Computed values

potassium barium palladium oxide K₂Ba₃Pd₄O₈ (Pm, No. 6)
functional: G0W0@r2SCAN
offset of the lowest direct bandgap above the fundamental bandgap in one-shot GW before excitonic corrections: 0.03 eV

BFMgO₂ (P2₁/c, No. 14)
functional: G0W0@r2SCAN
offset of the lowest direct bandgap above the fundamental bandgap in one-shot GW before excitonic corrections: 0.23 eV

C₁₄H₆N₆Se (P1̄, No. 2)
functional: G0W0@r2SCAN
offset of the lowest direct bandgap above the fundamental bandgap in one-shot GW before excitonic corrections: 0.09 eV

MgCdSe2 (I-42d)
functional: G0W0@r2SCAN
offset of the lowest direct bandgap above the fundamental bandgap in one-shot GW before excitonic corrections: 0.00 eV

magnesium aluminum niobium oxide Mg₂AlNbO₆ (R3, No. 146)
functional: G0W0@r2SCAN
offset of the lowest direct bandgap above the fundamental bandgap in one-shot GW before excitonic corrections: 0.01 eV

KBC2O6 (C2)
functional: G0W0@r2SCAN
offset of the lowest direct bandgap above the fundamental bandgap in one-shot GW before excitonic corrections: 0.51 eV

TlTiF5 (Pnma)
functional: G0W0@r2SCAN
offset of the lowest direct bandgap above the fundamental bandgap in one-shot GW before excitonic corrections: 0.26 eV

calcium scandium niobium oxide Ca₂ScNbO₆ (P2₁/c, No. 14)
functional: G0W0@r2SCAN
offset of the lowest direct bandgap above the fundamental bandgap in one-shot GW before excitonic corrections: 0.00 eV

B₆O₁₃Zn₄ (I4̄3m, No. 217)
functional: G0W0@r2SCAN
offset of the lowest direct bandgap above the fundamental bandgap in one-shot GW before excitonic corrections: 0.19 eV

As₂BaGe₂ (P4₂mc, No. 105)
functional: G0W0@r2SCAN
offset of the lowest direct bandgap above the fundamental bandgap in one-shot GW before excitonic corrections: 0.23 eV

rubidium barium niobium oxide RbBaNbO₄ (Pnma, No. 62)
functional: G0W0@r2SCAN
offset of the lowest direct bandgap above the fundamental bandgap in one-shot GW before excitonic corrections: 0.00 eV

akimotoite (MgSiO3) (R-3)
functional: G0W0@r2SCAN
offset of the lowest direct bandgap above the fundamental bandgap in one-shot GW before excitonic corrections: 0.11 eV

cadmium vanadium oxide CdV₂O₆ (Pbcn, No. 60)
functional: G0W0@r2SCAN
offset of the lowest direct bandgap above the fundamental bandgap in one-shot GW before excitonic corrections: 0.03 eV

BeMg₂N₆Si₃ (P1, No. 1)
functional: G0W0@r2SCAN
offset of the lowest direct bandgap above the fundamental bandgap in one-shot GW before excitonic corrections: 0.24 eV

GeNaS₄Sc (Pnma, No. 62)
functional: G0W0@r2SCAN
offset of the lowest direct bandgap above the fundamental bandgap in one-shot GW before excitonic corrections: 0.00 eV

INTh (Pnma, No. 62)
functional: G0W0@r2SCAN
offset of the lowest direct bandgap above the fundamental bandgap in one-shot GW before excitonic corrections: 0.32 eV

BaPdO2 (R-3)
functional: G0W0@r2SCAN
offset of the lowest direct bandgap above the fundamental bandgap in one-shot GW before excitonic corrections: 0.11 eV

GeH₃N₂NaO₃Rb₄ (C2/c, No. 15)
functional: G0W0@r2SCAN
offset of the lowest direct bandgap above the fundamental bandgap in one-shot GW before excitonic corrections: 0.02 eV

indium vanadium oxide InVO₄ (Cmcm, No. 63)
functional: G0W0@r2SCAN
offset of the lowest direct bandgap above the fundamental bandgap in one-shot GW before excitonic corrections: 0.00 eV

B₂F₂O₃Sr (P321, No. 150)
functional: G0W0@r2SCAN
offset of the lowest direct bandgap above the fundamental bandgap in one-shot GW before excitonic corrections: 0.19 eV

GeLiS₄Sc (Pnma, No. 62)
functional: G0W0@r2SCAN
offset of the lowest direct bandgap above the fundamental bandgap in one-shot GW before excitonic corrections: 0.16 eV

F₇MgNaSi (Imma, No. 74)
functional: G0W0@r2SCAN
offset of the lowest direct bandgap above the fundamental bandgap in one-shot GW before excitonic corrections: 0.00 eV

Li3VO4 (Pmn21)
functional: G0W0@r2SCAN
offset of the lowest direct bandgap above the fundamental bandgap in one-shot GW before excitonic corrections: 0.06 eV

TlCaF5 (C2/c)
functional: G0W0@r2SCAN
offset of the lowest direct bandgap above the fundamental bandgap in one-shot GW before excitonic corrections: 0.29 eV

lithium gallium oxide LiGaO₂ (Pna2₁, No. 33)
functional: G0W0@r2SCAN
offset of the lowest direct bandgap above the fundamental bandgap in one-shot GW before excitonic corrections: 0.00 eV